compound  symmetry  case  method  remark  result
wurtzite AlN in which Zn replaces 8.33% of the cations and O replaces 8.33% of the anions  -  stress-free, one quasi-random Al44Zn4N44O4 cell, lowest unconstrained path found for polarization reversal in 48 formula units  LDA  not checked against measurements  switching barrier 90.8 meV per formula unit
monoclinic ZrO₂  P2₁/c, no. 14  interstitial H, charge +1, C1 symmetry, local vibrational mode: the highest of 2, mainly a stretch of O-H  HSE06 at r²SCAN's lattice  -  harmonic wavenumber 3575 cm-1
SiHMe3 adsorbed on β-Si3N4(0001) with 6.0 NH2 and 6.0 NH per nm²  -  coverage 0.67 per nm², intact  RPBE-D3//r²SCAN+rVV10  not checked against measurements  adsorption energy (negative if bound) -0.45 eV
ZnGaInO₄  P2/m, no. 10  Cr substituting for Ga, Ga and Zn ordered in rows, charge +2, spin 1/2, about Cs symmetry, nucleus: Zn with 4 O at 1.95 to 2.02 Å, 3.31 Å from the atom with the most spin, mean of 2 alike  r²SCAN on HSE06 geometries  -  quadrupole coupling eQVzz/h of ⁶⁷Zn -7.82 MHz; net spin on the atom (in its Voronoi cell) 0.002 electrons
one silver atom on a free-standing graphene sheet with a 21.8° tilt boundary of 5- and 7-membered carbon rings  -  -  RPBE on r²SCAN+rVV10 geometries  the same calculation in r2SCAN+rVV10 missed its lab check  binding energy (at its deepest site, against the free atom, positive if bound) -0.15 eV; energy relative to the free atom (at the transition state for passing through) 7.63 eV; energy relative to an adatom on the pristine sheet (at its deepest site) -0.09 eV; energy relative to an adatom on the pristine sheet (at the transition state for passing through) 7.38 eV
bare RuAl (110) substrate  -  W atom (bonded to 5 Cl, and to Al of the surface) of intact adsorbed WCl5, coverage 1.00 per nm²  RPBE ΔSCF on r²SCAN+rVV10 geometries  not checked against measurements; at best metastable, as a reacted form is lower; about the mean of a spin-split line; less sure for a transition metal in a compound  core-level W 4f7/2 binding-energy shift (relative to W bonded to 6 F in gaseous WF6, after adding the adsorbate-free surface's work function) -8.47 eV
gaseous RhCl(CO)2  -  10 Pa in 100 Pa of N2  unimolecular rate theory on ωB97M(2)//PBE0-D3(BJ)  the same calculation in ωB97M-V missed its lab check on main-group rates; faster routes may be missing  log10 of an upper bound on the total one-step unimolecular decomposition rate in s⁻¹ (100 °C) -11.2; log10 of an upper bound on the total one-step unimolecular decomposition rate in s⁻¹ (200 °C) -4.9; log10 of an upper bound on the total one-step unimolecular decomposition rate in s⁻¹ (300 °C) -0.8; log10 of an upper bound on the total one-step unimolecular decomposition rate in s⁻¹ (400 °C) 2.1; temperature at which an upper bound on the total one-step unimolecular decomposition rate reaches 0.01 s⁻¹ 265 °C
wurtzite AlN with Sc on 25% of the cation sites  -  (0001) film at -3% biaxial strain, one quasi-random Al36Sc12N48 cell  LDA  not checked against measurements  static permittivity perpendicular to c (at fixed strain) 9.16; static permittivity along c (at fixed strain) 11.02